First-principles data

[LDA] Sr5Al5Sn in P-6m2, hexagonal, neutral B_i, 44-atom cell: electronic density of states near the Fermi level (within about 0.4 eV) = 0.397 states/eV per atom
[N12] Y2FeIr4P3 in P-4m2, tetragonal, Ni_Fe, 1 in 4: electronic density of states near the Fermi level (within about 0.4 eV) = 0.428 states/eV per atom, spin polarisation near the Fermi level = 0.63 %, total magnetic moment per cell = 7.755 μ_B, maximum local spin moment = 2.285 μ_B
[r²SCAN+SOC] Hf3Ti4C7 in R-3m, rhombohedral: electronic density of states near the Fermi level (within about 0.4 eV) = 0.141 states/eV per atom
[r²SCAN+SOC] Nb2W2STe7 in P3m1, trigonal: electronic density of states near the Fermi level (within about 0.4 eV) = 0.461 states/eV per atom
[PBEsol] Cu2ReCo3Si3 in Amm2 (remark: doubtful: the cell isn't fully relaxed): electronic density of states near the Fermi level (within about 0.4 eV) = 0.650 states/eV per atom, mixing energy relative to ReCoSi and CuCoSi in the P-62m structure = 16.67 meV atom⁻¹
[PBEsol] Hf2Nb2In in I4/mmm, tetragonal: electronic density of states near the Fermi level (within about 0.4 eV) = 0.870 states/eV per atom
[LDA] D022 niobium trialuminide, Sn_Al (site 2 of 2), 1 in 27: electronic density of states near the Fermi level (within about 0.4 eV) = 0.186 states/eV per atom
[HSE06] MgNi2Sb in Fm-3m, Pd substituting for Ni, 1 in 16: electronic density of states near the Fermi level (within about 0.4 eV) = 0.306 states/eV per atom
[r2SCAN] Ba2Mg3Zn in R-3m, rhombohedral, Cd_Mg, 1 in 12: electronic density of states near the Fermi level (within about 0.4 eV) = 0.875 states/eV per atom
[r2SCAN] Mg6FeO8 in Fm-3m, N substituting for O (5-fold site), 1 in 16: electronic density of states near the Fermi level (within about 0.4 eV) = 0.055 states/eV per atom, spin polarisation near the Fermi level = 63.38 %, total magnetic moment per cell = 7 μ_B, maximum local spin moment = 3.274 μ_B
[HSE12s] Y3Fe7Co2 in C2/m, Pt substituting for Co, 1 in 6: electronic density of states near the Fermi level (within about 0.4 eV) = 0.470 states/eV per atom, spin polarisation near the Fermi level = -35.76 %, total magnetic moment per cell = 57.72 μ_B, maximum local spin moment = 3.152 μ_B
[LDA] Hf2WTiC4 in R3m: electronic density of states near the Fermi level (within about 0.4 eV) = 0.261 states/eV per atom